First-principles data

| crystal | space group | case | experiment | theory | remark | result |
|---|---|---|---|---|---|---|
| CdBiS2I | C2/m | - | - | r2SCAN meta-GGA | - | formation energy -0.63 eV per atom |
| rock-salt HfN | Fm-3m | neutral Hf vacancy, 32-atom cell, N-rich | - | r2SCAN meta-GGA | doubtful | formation energy -2.34 eV |
| tetragonal WO3 | P4/ncc | - | WO3 (yellow, P21/c): formation enthalpy = -200.8 kcal/mol (298 K) | r2SCAN+rVV10 | - | formation energy -2.32 eV per atom |
| trigonal Pd2TiTe4Se2 | P3m1 | nanosheet, thickness 1 layer | - | PET-OMAD-S (machine-learned potential) | doubtful: it includes the strain energy of another functional's geometry | formation energy -0.41 eV per atom |